{"formula": "Ba₂CuTaS₆ (barium copper tantalum sulfide)", "sg": "P3̄m1, trigonal", "xc": "r²SCAN", "number of 5p electrons per barium atom in filled states": 6.0, "occupied Ba 5p band center relative to the Fermi level [eV]": -12.71, "number of 3d electrons per copper atom in filled states": 9.4, "occupied Cu 3d band center relative to the Fermi level [eV]": -3.51, "number of 5d electrons per tantalum atom in filled states": 3.6, "number of 3p electrons per sulfur atom in filled states": 4.9}
{"formula": "SrMn(CO₃)₂", "sg": "R3̄, rhombohedral", "xc": "r²SCAN+U", "net spin moment [μB/atom]": 0.0}